Calculated properties

Task: estimate the PBEsol result for YTeBr (P4/nmm, no. 129).
Answer: V/N 26.6 Å3/atom

Task: estimate the r2SCAN result for zinc-blende MgSe (F-43m, no. 216).
Answer: V/N 26.2 Å3/atom